{"formula": "HgGa2Si4Se2", "sg": "P63/mmc, hexagonal", "xc": "r²SCAN+rVV10", "cell volume per atom [Å^3/atom]": 23.6}
{"formula": "magnesium nickel manganese oxide Mg8Ni3Mn2O13", "sg": "P1, triclinic", "xc": "r2SCAN meta-GGA", "cell volume per atom [Å^3/atom]": 9.5}
{"formula": "Ba5BiC6H6TeIF10", "sg": "P3, trigonal", "xc": "rev-vdW-DF2", "cell volume per atom [Å^3/atom]": 16.8}
{"formula": "yttrium titanium oxide YTi2O5", "sg": "Pmn21, orthorhombic", "xc": "r²SCAN+U", "cell volume per atom [Å^3/atom]": 12.8}
{"formula": "Mg3B5C", "sg": "P-6m2", "xc": "DFT (PBEsol)", "cell volume per atom [Å^3/atom]": 9.1}
{"formula": "MgZn5As4", "sg": "Fddd", "case": "no spin", "xc": "r²SCAN+rVV10", "cell volume per atom [Å^3/atom]": 20.6}
{"formula": "Ca2SnGeTe4", "sg": "Cmmm, orthorhombic", "xc": "r²SCAN+rVV10", "cell volume per atom [Å^3/atom]": 30.6}
{"formula": "HgGa2Se2", "sg": "P-3m1", "xc": "HSE06+D3", "cell volume per atom [Å^3/atom]": 24.9}
{"formula": "BaTaN2", "sg": "P4/nmm", "xc": "r2SCAN meta-GGA", "cell volume per atom [Å^3/atom]": 17.2}
{"formula": "intermetallic KBaBi", "sg": "F-43m, cubic", "xc": "r2SCAN meta-GGA", "cell volume per atom [Å^3/atom]": 48.9}
{"formula": "calcium palladium oxide CaPdO3", "sg": "Cmcm, orthorhombic", "xc": "r²SCAN+rVV10", "cell volume per atom [Å^3/atom]": 11.1}
{"formula": "Li2GeV2O8", "sg": "P-4", "xc": "r2SCAN meta-GGA", "cell volume per atom [Å^3/atom]": 13.9}